1. La2Zn2SiGe in #187: PBEsol E_form -0.69 eV per atom
2. Ga3AlN3As in #6: PET-MAD-S 1.6 (machine-learned potential) E_form -0.54 eV per atom
3. Zr7TaSi8 in #8: PBEsol E_form -0.96 eV per atom
4. Hf2Mg2C in R-3m: rMS-RPBEl E_form -0.37 eV per atom
5. AuC6F5 in #63: r²SCAN+D3(BJ) E_form -0.68 eV per atom
6. In5Ga3Bi8 in #12: r²SCAN+SOC (remark: doubtful: it includes the strain energy of another functional's geometry) E_form 0.05 eV per atom
7. tetragonal perovskite SnTiO3: r2SCAN (remark: doubtful: it includes the strain energy of another functional's geometry) E_form -2.44 eV per atom
8. Ag2CdSiS3Te in #6: HSE06 E_form -0.46 eV per atom
9. AlGa3TeSeS2 in #1, P1 order with 0% unlike pairs: rev-vdW-DF2 (remark: doubtful: it relaxed to a cell whose proportions differ from the given one's by over 8%) E_form -0.59 eV per atom
10. AgCo2AlTe4 in #121: r²SCAN+rVV10 (remark: not the ground state; doubtful) E_form 0.04 eV per atom
11. LiBSe2 in I-42d: r²SCAN+D3(BJ)-ATM+SOC E_form -0.67 eV per atom
12. In2AlSb3 in C2/m: PET-OMAD-S (machine-learned potential) E_form 0.02 eV per atom
13. Sc4Ru3Pd in #139: HSE06 (remark: doubtful: it includes the strain energy of another functional's geometry) E_form -0.86 eV per atom
14. Sr2PtHg in #160: PBEsol E_form -0.52 eV per atom
15. Cs2LiAlH6 in #225: LAK E_form -0.32 eV per atom
16. Sr2CuPBi in #11: MACE-MPA-0 (machine-learned potential) E_form -0.72 eV per atom